DFT results

According to MACE-MPA-0 (machine-learned potential), LiAgMn2TiSe6 in P312 has a volume of 20.7 Å³/atom.
At the HISS level, substitutional Zr on the Sc site (Zr_{Sc}) (14-fold site) in ZnNiPt₂Sc₄ in R-3m, No. 166 (1 in 16) shows a density of states within about 0.4 eV of the Fermi level of 0.460 states/eV per atom.